DFT results

According to PBE, a 2D form of NbS8Sb2Ta (remark: doubtful: it includes the strain energy of another functional's geometry) has an energy of formation of -0.6 eV per atom.
At the r2SCAN+SOC level, Cl4CuI2Sr2 (I4/mmm, tetragonal) (at 3 GPa) shows a density of states within about 0.2 eV of the Fermi level of 0.251 states/eV per atom.
According to MACE-MPA-0 (machine-learned potential), ReO3-type tungstia (+1% uniaxial strain along [001]) (remark: without LO-TO splitting) has a top optical phonon of 573 cm⁻¹.
At the PBE level, PbCdS2 (P3m1) (at 3 GPa) shows a volume of 29 Å³ per atom.
According to PBE, a 2D form of PtSSe has an electron affinity of 4.4 eV.
According to MACE-MPA-0 (machine-learned potential), CrO6W (P4/mmm, tetragonal) has a bulk modulus of 136 GPa.
According to PET-MAD-S 1.6 (machine-learned potential), MoSe12W3 (P4/mmm, tetragonal) has an elastic constant C44 of 8.94 GPa.
According to PBE+D3(BJ), LiAlBr4 (lithium aluminum tetrabromide) (Cmmm, orthorhombic) has a hole mass (harmonic mean over directions) of 1.076 m_e.
According to r2SCAN, S8Sn3Ti (R-3m, rhombohedral) (+1% uniaxial strain along [1-100]) has a lattice constant a of 7.421 Å, a lattice constant c of 17.46 Å, a density of 3.977 g/cm³, a mean distance to the nearest neighbour of 2.511 Å, a shortest distance from Sn to its first shell of neighbours of 2.567 Å and a longest distance from Sn to its first shell of neighbours of 2.582 Å.
At the LDA level, Hf2NaO6Sc (Pmm2, orthorhombic) (remark: doubtful: it includes the strain energy of another functional's geometry) shows an energy of formation of -3.4 eV per atom.
According to PBE, As3Hg4Rb (P4/mmm, tetragonal) has an energy of formation of 0.0 eV per atom.
At the r2SCAN level, NbSe8TaW2 (Pm, monoclinic) shows a density of states within about 0.4 eV of the Fermi level of 0.552 states/eV per atom.
At the SevenNet-l3i5 (machine-learned potential) level, BaO6PbSn2 (P4/mmm, tetragonal) shows an elastic constant C44 of 80.21 GPa, a Poisson's ratio (Hill average) of 0.251, a longitudinal speed of sound in a polycrystal of 5.677 km/s, a transverse speed of sound in a polycrystal of 3.272 km/s and an elastic Debye temperature of 444.8 K.
According to revTPSS, 1T-stannic sulfide (+2.25% shear strain between [11-20] and [0001]) (remark: doubtful: it includes the strain energy of another functional's geometry) has an energy relative to the unstrained cell of 0.448 meV/atom.
According to PBE, wurtzite GeSi (P6_3mc, hexagonal) has a volume of 22 Å³ per atom.
At the PBEsol level, Pb4S7SeZn4 (Cm, monoclinic) shows a mean distance from the Zn site to its 4 nearest neighbours of 2.342 Å.
At the PBEsol level, wolframite-type scandium orthotantalate (-1.5% biaxial strain in the (001) plane) shows a longest distance from Sc to its first shell of neighbours of 2.133 Å and a strain normal to the (001) plane of 1.272 %.
According to PBE, CdLaNiSi (Cmmm, orthorhombic) has a density of 6.760 g/cm³, a mean distance to the nearest neighbour of 2.594 Å, a lattice constant a of 4.166 Å, a lattice constant b of 18.09 Å, a lattice constant c of 4.408 Å and a mean distance from the Cd site to its 4 nearest neighbours of 2.674 Å.
According to HSE06, hexagonal La2O3 (P-3m1) has a calculated smallest direct gap of 5.434 eV. Experiment gives La2O3 (C-form, Ia-3) an optical gap of 5.6 eV (film, onset of strong absorption, UV absorption edge).
According to SevenNet-l3i5 (machine-learned potential), Pd (palladium) has a shear modulus (Hill average) of 53.12 GPa, a Young's modulus (Hill average) of 144.0 GPa, an elastic constant C11 of 203.9 GPa, an elastic constant C12 of 147.3 GPa, an elastic constant C44 of 80.80 GPa and a Poisson's ratio (Hill average) of 0.355. Experiment gives it a shear modulus of 43 GPa (polycrystal), a Young's modulus of 121 GPa (isotropic mean value), a C11 of 227.1 GPa (single crystal, 300 K), a C12 of 176 GPa (cubic, single crystal, 298 K, adiabatic), a C44 of 71.7 GPa (single crystal, 300 K, adiabatic) and a Poisson's ratio of 0.39 (296 K, annealed).
At the LDA level, HfO6Pb2Ti (Pmm2, orthorhombic) (remark: doubtful) shows a density of 9.412 g/cm³ and a mean distance from the Hf site to its 6 nearest neighbours of 2.054 Å.
According to PBE, CdO3Zn2 (Cm, monoclinic) has a lattice constant a of 12.55 Å, a lattice constant b of 3.386 Å, a lattice constant c of 8.111 Å, a density of 5.819 g/cm³, a mean distance to the nearest neighbour of 2.033 Å and a β of the conventional cell of 105.3 °.
At the PET-OMAD-S (machine-learned potential) level, Tl3Br2I (P-6m2) shows a volume of 37 Å³ per atom.
At the LDA level, orthorhombic nickel monogermanide (+1% uniaxial strain along [010]) shows a calculated band gap of 0.0 eV.
According to PBE+U, K2Fe3ZrF12 (R-3m) has an energy of formation of -3.1 eV per atom.
At the PBEsol level, GaNbNi2 (P4/mmm, tetragonal) shows an energy of formation of -0.3 eV per atom.
According to PET-OMat-S (machine-learned potential), Fe3Pt2Pd3Ag4 (P2/m) (remark: not the ground state) has a bulk modulus of 139 GPa.
At the SevenNet-l3i5 (machine-learned potential) level, CuInO2 (copper indium oxide) (P4mm, tetragonal) shows an energy of formation of -0.8 eV per atom.
According to HSE06, La2ScAlSe6 (P4/mmm) has a calculated band gap of 1.0 eV.
At the vdW-DF-cx level, Se4TaV (P-6m2, hexagonal) (spins alternating (10-10) planes) shows a net moment of 0.0 μB per atom.
According to PBE, PtSi3Zr4 (Pm, monoclinic) has a density of 7.235 g/cm³, a mean distance to the nearest neighbour of 2.633 Å, a lattice constant a of 5.385 Å, a lattice constant b of 3.827 Å, a lattice constant c of 7.174 Å and a β of the conventional cell of 90.08 °.
According to PBE+D3(BJ), N2Se2VW (P4/mmm, tetragonal) (-3% biaxial strain in the (001) plane) has a largest spin moment on one atom of 0.262 μB, an energy relative to the unstrained cell of 51.61 meV/atom and a mean in-plane stress, positive in tension of -20.57 GPa.